DFT results

According to r2SCAN on HSE06 geometries, interstitial Ni (Niᵢ) in alpha-Al₂O₃ in R3̄c (charge +1, spin 1/2, about Ci symmetry, nucleus: O with 4 Al at 1.88 to 2.05 Å and 1 Ni at 2.01 Å, 2.01 Å from the atom with the most spin, mean of 4 alike) has a ¹⁷O CQ of 1.79 MHz and an integrated spin magnetization in the atom's Voronoi volume of 0.035 electrons.